Computed values

SrCa2In2Ge (space group Cmcm, no. 63) by DFT (r2SCAN) -> mean Bader basin volume (Sr) 21.7 Å³, mean Bader basin volume (Ca) 16.8 Å³, mean Bader basin volume (In) 43.5 Å³, mean Bader basin volume (Ge) 40.3 Å³
Mo2Rh6Pt (space group C2/m, no. 12) by DFT (r2SCAN) -> mean Bader basin volume (Mo) 12.5 Å³, mean Bader basin volume (Rh) 14.4 Å³, mean Bader basin volume (Pt) 16.5 Å³
Ca2MgZn2 (space group Cmmm, no. 65) by DFT (r2SCAN) -> mean Bader basin volume (Ca) 16.3 Å³, mean Bader basin volume (Mg) 30.8 Å³, mean Bader basin volume (Zn) 32.0 Å³
La2Au3Ga5 (space group Ibam, no. 72) by DFT (r2SCAN) -> mean Bader basin volume (La) 22.6 Å³, mean Bader basin volume (Au) 25.2 Å³, mean Bader basin volume (Ga) 17.0 Å³
Ti12InSn3 (space group Pmmm, no. 47) by DFT (r2SCAN) -> mean Bader basin volume (Ti) 14.9 Å³, mean Bader basin volume (In) 27.5 Å³, mean Bader basin volume (Sn) 29.1 Å³
K3Pu2TiS6 (space group C2/m, no. 12) by DFT (r2SCAN) -> mean Bader basin volume (K) 21.1 Å³, mean Bader basin volume (Pu) 20.7 Å³, mean Bader basin volume (Ti) 10.7 Å³, mean Bader basin volume (S) 31.4 Å³
Cs2Rh2NpS6 (space group C2/m, no. 12) by r²SCAN+rVV10 -> mean Bader basin volume (Cs) 34.5 Å³, mean Bader basin volume (Rh) 14.2 Å³, mean Bader basin volume (Np) 18.8 Å³, mean Bader basin volume (S) 25.4 Å³
La2MnIr3Sb4 (space group P-4m2, no. 115) by DFT (r2SCAN) -> mean Bader basin volume (La) 22.5 Å³, mean Bader basin volume (Mn) 14.6 Å³, mean Bader basin volume (Ir) 24.6 Å³, mean Bader basin volume (Sb) 22.3 Å³
ScZr3 (space group P63/mmc) by DFT (r2SCAN) -> mean Bader basin volume (Sc) 13.6 Å³, mean Bader basin volume (Zr) 26.8 Å³
KLi2BiCl6 (space group R-3, no. 148) by r²SCAN+rVV10 -> mean Bader basin volume (K) 21.5 Å³, mean Bader basin volume (Li) 3.7 Å³, mean Bader basin volume (Bi) 20.0 Å³, mean Bader basin volume (Cl) 32.8 Å³
SnVSbO6 (space group P-31c) by r²SCAN+U -> mean Bader basin volume (Sn) 10.2 Å³, mean Bader basin volume (V) 7.7 Å³, mean Bader basin volume (Sb) 8.8 Å³, mean Bader basin volume (O) 12.4 Å³
Ba3Ca2Au4 (space group C2/m) by DFT (r2SCAN) -> mean Bader basin volume (Ba) 31.1 Å³, mean Bader basin volume (Ca) 17.4 Å³, mean Bader basin volume (Au) 41.9 Å³
AgHg2RhF8 (space group P2/m, no. 10) by r²SCAN+rVV10 -> mean Bader basin volume (Ag) 18.5 Å³, mean Bader basin volume (Hg) 17.7 Å³, mean Bader basin volume (Rh) 11.7 Å³, mean Bader basin volume (F) 12.1 Å³
C13H15BrO3 (space group P21) by r²SCAN+rVV10 -> mean Bader basin volume (C) 9.4 Å³, mean Bader basin volume (H) 6.3 Å³, mean Bader basin volume (O) 15.0 Å³, mean Bader basin volume (Br) 32.2 Å³
Rb2ZnCrS4 (space group Fddd, no. 70) by r²SCAN+rVV10 -> mean Bader basin volume (Rb) 28.9 Å³, mean Bader basin volume (Zn) 12.9 Å³, mean Bader basin volume (Cr) 10.3 Å³, mean Bader basin volume (S) 33.6 Å³
ScTiCoRu (space group P4mm, no. 99) by DFT (r2SCAN) -> mean Bader basin volume (Sc) 10.2 Å³, mean Bader basin volume (Ti) 9.7 Å³, mean Bader basin volume (Co) 18.3 Å³, mean Bader basin volume (Ru) 21.4 Å³